β-Si3N4(0001) with 6.0 NH2 and 6.0 NH per nm², reaction N-H* + Al(OiPr)3 → N-Al(OiPr)2* + iPrOH (first ligand exchange), 1.50 nm² cell by r²SCAN+rVV10 -> highest occupied level of the slab relative to the vacuum level before the reaction -4.24 eV, lowest unoccupied energy level of the starting slab with respect to vacuum -0.54 eV, change in outward electric dipole moment per cell on forming the activated complex from the unreacted surface -0.10 e Å